{"formula": "atomic F/Re(0001), clean surface", "case": "surface coverage 0.95 /nm²", "xc": "r2SCAN+rVV10", "remark": "this method missed its lab check", "adsorption energy (negative if bound) [eV]": -4.45, "binding energy relative to ½ F2 (negative = more stable than ½ F2) [eV]": -3.59}
{"formula": "clean Cu2O(111) with adsorbed WF6", "case": "associative (non-dissociative) adsorption at 0.81 nm⁻²", "xc": "r2SCAN+rVV10", "remark": "not checked against measurements", "adsorption energy (negative if bound) [eV]": -1.40}
{"formula": "NH3 adsorption on Si(100)-2×1 with a single Cl on each atom of every dimer", "case": "associative (non-dissociative) adsorption at 0.85 nm⁻²", "xc": "RPBE-D3//r2SCAN+rVV10", "remark": "not checked against measurements", "adsorption energy (negative if bound) [eV]": -0.12}
{"formula": "BuSH adsorbed on bare Ge(100), with buckled dimers (p(2×2))", "case": "associative (non-dissociative) adsorption at 0.78 nm⁻²", "xc": "RPBE-D3//r2SCAN+rVV10", "remark": "the same calculation in r2SCAN+rVV10 missed its lab check", "adsorption energy (negative if bound) [eV]": -0.99}
{"formula": "SiMe2(NMe2)2 adsorbed on hydroxylated bixbyite Y2O3(111), with 3.1 bridging OH per nm²", "case": "associative (non-dissociative) adsorption at 0.52 nm⁻²", "xc": "ωB97M-V//r2SCAN+rVV10", "remark": "not checked against measurements", "adsorption energy (negative if bound) [eV]": -1.17}
{"formula": "Mo(C6H6)2 on amorphous SiO2 (4.1 F per nm²)", "case": "associative (non-dissociative) adsorption at 0.69 nm⁻²", "xc": "ωB97M-V//r2SCAN+rVV10", "remark": "not checked against measurements; one small patch, and a learned potential made the glass; the surface is metastable, as it has a lower form", "adsorption energy (negative if bound) [eV]": -0.71}
{"formula": "CO adsorbed on the bare (111) facet of Al", "case": "associative (non-dissociative) adsorption at 0.91 nm⁻²", "xc": "vdW-DF2", "remark": "the same calculation in r2SCAN+rVV10 missed its lab check", "adsorption energy (negative if bound) [eV]": -0.23}
{"formula": "HexSH adsorbed on hydroxylated anatase TiO2(001), with 4.7 terminal OH per nm²", "case": "associative (non-dissociative) adsorption at 0.78 nm⁻²", "xc": "HSE06-D3//r2SCAN+rVV10", "remark": "not checked against measurements; the real surface's reconstruction is left out", "adsorption energy (negative if bound) [eV]": -1.11}